Calculated properties

HSE06 hybrid DFT gives a (110)-oriented surface of monoclinic lithium vanadium oxyfluoride (C2/m) (7.9 Å thick film) an electron affinity (EA) of 1.97 eV.

DFT (PBEsol) predicts that the (11-20) surface of Al5N2P2As (R3m) (3.6 Å film) has an electron affinity (EA) of 3.65 eV.

r2SCAN meta-GGA predicts that a (11-20)-oriented surface of rhombohedral sodium tantalate (R3c) (11.0 Å thick film) has an electron affinity (EA) of 3.30 eV.

MS2 predicts that a (010)-oriented surface of monoclinic FLi2MnO2 (Cc) (8.7 Å thick film) has an electron affinity (EA) of 3.59 eV.

HSE06@PBE gives a (001) film of InTaO4 (about 8 Å thick, with Te for the outermost O) an electron affinity (EA) of 4.29 eV.

rev-vdW-DF2 gives a sheet of WMoSTe3 (Pmc21) (1 layer) (remark: doubtful) an electron affinity (EA) of 3.78 eV.

PBE+D3 predicts that a (110)-oriented surface of chalcopyrite copper aluminum disulfide (I-42d) (7.5 Å thick film) has an electron affinity (EA) of 3.73 eV.

RPBE+D3 gives a freestanding sheet of orthorhombic Al2ClP (Pmn2_1) (1 layer thick) an electron affinity (EA) of 5.29 eV.

DFT (PBEsol) gives a neutral Se vacancy (next to 3 Bi and 3 Sb) in a sheet of BiSbSe3 (35-atom cell) an electron affinity (EA) of 4.55 eV.

PW91 gives a sheet of Sb2Se3 an electron affinity (EA) of 4.42 eV.

DFT-LDA gives a (11-20)-oriented surface of rhombohedral bismuth antimonide (R3m) (8.8 Å thick film) an electron affinity (EA) of 4.43 eV.

rSCAN predicts that a sheet of PbSnI2Br2 has an electron affinity (EA) of 4.14 eV.

DFT (PBE) gives the (111) surface of diamond-cubic Ge (Fd-3m) (13.1 Å film, hydrogen-capped) an electron affinity (EA) of 3.72 eV.

HSE06@PBE predicts that a sheet of ZrMo2O8 (P-3m1) (2 layers) has an electron affinity (EA) of 4.96 eV.

PBE0@PBE predicts that the (100) surface of TeSe5 (C2) (15.8 Å film) has an electron affinity (EA) of 4.71 eV.

DFT (PBE) gives a (11-20)-oriented surface of trigonal BiLaS3 (P3m1) (4.6 Å thick film) an electron affinity (EA) of 3.93 eV.

PBE+D3(BJ) gives a freestanding sheet of trigonal SSeW (P-3m1) (2-layer) an electron affinity (EA) of 3.40 eV.

DFT-LDA predicts that a freestanding sheet of hexagonal MoSeTe (P6_3mc) (2-layer) (remark: doubtful) has an electron affinity (EA) of 4.89 eV.

Experimentally, SiO2 (amorphous) has an electron affinity of 0.9 eV (298 K). DFT-LDA predicts that a (010)-oriented surface of monoclinic silica (Cc) (13.1 Å thick film) has an electron affinity (EA) of 5.32 eV.

DFT (PBEsol) predicts that a (100)-oriented surface of orthorhombic AlAs2Ga2Sb (Pmn2_1) (6.2 Å thick film) has an electron affinity (EA) of 4.92 eV.

DFT (PBE) predicts that a (100)-oriented surface of beta-lithium sulfate (8.1 Å thick film) has an electron affinity (EA) of 1.34 eV.

HSE06@PBE predicts that a (11-20)-oriented film of Al2InN3 (thickness ≈ 10 Å, indices referred to the ordered cell) has an electron affinity (EA) of 3.87 eV.

DFT (PBEsol) predicts that the (11-20) surface of MgZnO2 (R3m) (8.1 Å film) has an electron affinity (EA) of 3.63 eV.

HSE06@PBE gives a freestanding sheet of rhombohedral BiSbTe3 (R3m) (2-layer) (remark: doubtful) an electron affinity (EA) of 4.13 eV.

PBEsol+D3(BJ) predicts that a (100)-oriented surface of orthorhombic Al2As3Ga3P2 (Imm2) (6.0 Å thick film) has an electron affinity (EA) of 4.98 eV.

r2SCAN meta-GGA gives a (001)-oriented surface of orthorhombic cadmium antimonide (Pbca) (4.3 Å thick film) an electron affinity (EA) of 3.43 eV.

r2SCAN+rVV10 gives a (110)-oriented surface of zincblende mercury selenide (F-43m) (13.0 Å thick film) an electron affinity (EA) of 5.01 eV.

DFT (PBEsol) gives a (010)-oriented surface of monoclinic ordered Hf0.5Zr0.5O2 (P2_1/m) (7.1 Å thick film) an electron affinity (EA) of 2.33 eV.

PBE+D3 predicts that a (010)-oriented surface of monoclinic ordered CdS0.75Se0.25 (Cm) (6.4 Å thick film) has an electron affinity (EA) of 3.77 eV.

DFT (PBEsol) predicts that a (100)-oriented surface of orthorhombic GeO4Ti (Pmn2_1) (7.3 Å thick film) has an electron affinity (EA) of 4.48 eV.

WC predicts that a (11-20)-oriented surface of rhombohedral AlAsInP (R3m) (8.1 Å thick film) has an electron affinity (EA) of 4.02 eV.

PBE+D3(BJ) gives a (11-20)-oriented surface of trigonal lanthanum lutetium oxide (P3m1) (7.5 Å thick film) an electron affinity (EA) of 1.36 eV.